First-principles data

HISS gives the (11-20) Al1 As1 In1 Sb1 surface (#156) (d_slab = 8.6 Å) (remark: doubtful: it includes the strain energy of another functional's geometry) a surface energy of 0.56 J/m². DFT-PBEsol predicts that the (10-10) Sb2 Si1 Zr6 surface (#189) (d_slab = 13.0 Å) has a surface energy of 1.64 J/m². PET-OMAD-S (machine-learned potential) predicts that the (100) Au2 Se4 Si1 Sr1 surface (#23) (d_slab = 6.6 Å) has a surface energy of 0.34 J/m². DFT-PBEsol gives the (10-10) Ca2 Ir1 Mg3 surface (#194) (d_slab = 15.3 Å) a surface energy of 0.74 J/m².